First-principles data

* Cs2NaNdF6 [Fm-3m, No. 225]: r2SCAN distance to the next valence band 0.00 eV
* Cu3Co9O16 [C222]: r2SCAN+U volume 9.3 Å³ per atom
* Sr2FeSnO6 [P4/mmm, No. 123]: r2SCAN+U states at the Fermi level per eV per atom of its element (Sr 4d) 0.001, states at the Fermi level per eV per atom of its element (Fe 3d) 0.13, states at the Fermi level per eV per atom of its element (Sn 5s) 0.005, states at the Fermi level per eV per atom of its element (Sn 5p) 0.007, states at the Fermi level per eV per atom of its element (O 2p) 0.082
* Nb4V2Mo3 [P-3m1, No. 164]: r2SCAN volume 16.2 Å³ per atom